[optB88-vdW] Sr2TeBr2 in R-3m, sheet, 3 layers: electron affinity = 3.23 eV
[DFT-r2SCAN] tetragonal SbVO4 in No. 109, neutral missing oxygen atom (next to 1 Sb and 2 V), vs. pure elements, 24 atoms/cell: energy of formation = 4.02 eV
[DFT-r2SCAN] rhombohedral Hf2ZrN2 in No. 160, oxygen substitutional on nitrogen (site 1 of 2), site fraction 1/14: lattice constant a = 3.205 Å, c lattice constant = 23.82 Å, average distance from the dopant site to its 6 nearest neighbors = 2.310 Å, lattice volume change on a per-atom basis = -0.241 %
[DFT-r2SCAN] In4N2PSb in P1: density of states within about 0.4 eV of the Fermi energy = 0.177 states/eV per atom
[optB88-vdW] PtSbSe in Pmn21, (100) surface, 10.2 Å film: density of states within about 0.2 eV of the Fermi energy = 0.425 states/eV per atom
[DFT-r2SCAN] Hf6NbC7 in R-3m, neutral Hf vacancy (site 2 of 3), 42-atom cell: mean outward NN displacement Δr around the defect = 0.122 Å, maximum change in position of a host atom = 0.126 Å
[DFT (LDA)] 3R delafossite YCuO2: calculated widest gap in the density of states around E_F = 2.648 eV, calculated energy gap between occupied and unoccupied states = 2.648 eV [lab value: YCuO2 (phase not stated): optical gap = 3.5 eV]
[HSE12s] cubic SrW4O12 in No. 229: density of states within about 0.4 eV of the Fermi energy = 0.126 states/eV per atom
[HISS] monoclinic SrCa3Ir2Au2In8 in No. 8: calculated bandgap = 0.00 eV
[HSE03] monoclinic Zr2NbSe6 in No. 12: density of states within about 0.2 eV of the Fermi energy = 0.305 states/eV per atom
[DFT-PBEsol] triclinic PdSeI2 in No. 2 (remark: doubtful: the gap is so narrow that the bands may be crossed or inverted): calculated bandgap = 0.05 eV
[HSEsol] tetragonal Cs2AgAuCl2Br4 in No. 139, (100) slab, 3.8 Å slab: E_vac − E_VBM = 6.91 eV
[WC] B-tantala, (001) slab, 8.0 Å slab: electron affinity = 5.29 eV [lab value: Ta2O5 (phase not stated): electron affinity = 3.3 eV]
[DFT-HSE06] rhombohedral Pd6TeS5 in No. 155: volume per atom = 17.1 Å³/atom
[DFT-r2SCAN] In5P2Sb3 in Cm, Pb substituting for In (site 3 of 5), 1 in 15: calculated energy gap between occupied and unoccupied states = 0.000 eV
[MS-PBEl] PtCu3Zn4 in Pmma, Ga substituting for Zn (site 2 of 2), 1 in 16: density of states within about 0.4 eV of the Fermi energy = 0.291 states/eV per atom